| crystal | space group | theory | result |
|---|---|---|---|
| Y<sub>4</sub>SnN<sub>3</sub> | P6<sub>3</sub>/mmc | r2SCAN | worst-axis resistivity scaling figure of merit ρ<sub>0</sub> × λ 131 ×10⁻¹⁶ Ω m² |
| TaRu3 | R-3m | r2SCAN | electronic density of states at the Fermi level N(E<sub>F</sub>) 1.09 per eV per atom |